{"formula": "Al2Cu15La2", "sg": "R-3m, no. 166", "xc": "r2SCAN", "colour CIELAB (L*)": 83, "colour CIELAB (a*)": 2, "colour CIELAB (b*)": 6, "colour CIELAB (C*)": 6}
{"formula": "IrCuF6", "sg": "C2/c, no. 15", "xc": "r2SCAN+U", "sizes of spin moments (with spin-orbit coupling, Cu) [μB]": 0.78}
{"formula": "ZrRuGa5", "sg": "P4/mmm", "xc": "r2SCAN", "electrons per atom (filled shells, Zr 4d)": 3.3, "band centre from the Fermi level (filled shells, Zr 4d) [eV]": -2.83, "electrons per atom (filled shells, Ru 4d)": 7.6, "band centre from the Fermi level (filled shells, Ru 4d) [eV]": -2.68, "electrons per atom (filled shells, Ga 4s)": 1.0, "band centre from the Fermi level (filled shells, Ga 4s) [eV]": -6.99}
{"formula": "Ba2MgZn3Ga4", "sg": "P-4m2", "xc": "r2SCAN", "shear modulus [GPa]": 32.9, "Young's modulus [GPa]": 80.7, "Poisson ratio": 0.23, "density [g/cm³]": 5.63, "hydrostatic bulk modulus [GPa]": 49.2, "universal anisotropy index": 0.35}
{"formula": "Pd2Sr3O5", "sg": "Immm, no. 71", "xc": "r2SCAN", "absorption of a small sphere in water (400 to 700 nm) [μm²/μm³]": 8.6, "absorption of a small sphere in water (700 to 1350 nm) [μm²/μm³]": 0.51}
{"formula": "TlKSiF6", "sg": "P312, no. 149", "xc": "r2SCAN", "electron mass (in the ab plane) [m_e]": 1.2, "electron mass (along c) [m_e]": 0.52}
{"formula": "In5AgCa", "sg": "P4/mmm, no. 123", "xc": "r2SCAN", "absorption of a small sphere in water (400 to 700 nm) [μm²/μm³]": 13, "absorption of a small sphere in water (700 to 1350 nm) [μm²/μm³]": 2.6}
{"formula": "Pt2IrCr", "sg": "P4mm, no. 99", "xc": "r2SCAN", "calculated band gap with spin-orbit coupling [eV]": 0.00}